We ran N12 on Ge2Si7C3 (Cm) and found that its calculated bandgap is 0.0 eV.
When C12H11Cl3CoN6 (P-1) (external pressure of 1 GPa) is calculated with r2SCAN+rVV10, the maximum local spin moment is 2.458 μ_B.